DFT results

compound, case, functional, remark, result
α-cristobalite SiO2(101) with 4.9 single silanols per nm², "band of the C-H stretch of CH bonded to two C and Hf (5 modes per cell) at the reacting site before the step O-Hf(C5H5)(OH)2* + H2O → O-Hf(OH)3* + CpH (earlier: HfCp(NMe2)3 binds at O-H and loses NMe2 as HNMe2, then H2O replaces the grafted group's NMe2 with OH, releasing HNMe2 (twice)), 1.6 nm² cell", DFT (PBEsol), not checked against measurements, "integrated IR absorption intensity per cell, polarised along the surface normal 0.7 km/mol"
atomic H adsorbed on Al-terminated RuAl(100) precovered with 2.5 acac per nm², "1.61 nm² cell, acac: acetylacetonate", RPBE//rev-vdW-DF2, the same calculation in rev-vdW-DF2 missed its lab check on clean surfaces, formation energy referenced to gas-phase H₂ -0.27 eV
"free-standing ZrO₂ slab (parent phase: polar orthorhombic Pca21, orientation: (001), cation layers: 6)", "polar axis c, 1×2 cell, with 2 × (OH⁻ added on the positive face and H⁺ added on the negative face), doped with 1 N for O and 1 F for O per 53 Å² cell, dopants in the outermost cation layer at the polarization's negative face", LDA on r2SCAN+rVV10 geometries, the same calculation in r2SCAN+rVV10 missed its lab check, energy of segregation from the center of the slab (negative if exothermic) -1.495 eV per N
amorphous In-Zn-O with In:Zn = 1:5, "O atom (bonded to 4 Zn at 1.96 to 2.08 Å), defect-free, melt-quenched sample 3", HSE06 on r2SCAN geometries, such values missed their lab check; a learned potential made the glass, NQCC C_Q for ¹⁷O -3.34 MHz